Simulation summary

With r²SCAN molecular dynamics, we obtain for the silicon recoil atom in trisilicon tetranitride (Si₃N₄) (β-Si₃N₄ structure, supercell of 182 atoms at 0 K, struck atom bound to 4 N and launched with 39.1 eV at approx. 3° to [112̄0], 25° from the vector to a bonded atom, N at forward distance 1.6 Å and lateral offset 0.7 Å, one simulation) a time of maximum potential energy of 50.8 fs, a distance between the recoiling atom and its original site at the time of maximum PE of 2.52 angstrom, a minimum N–N pair separation r_min attained in the simulation box of 1.30 angstrom, a d_min(N–Si) reached in the cell of 1.22 angstrom and a minimum Si–Si pair separation r_min attained in the simulation box of 1.94 angstrom.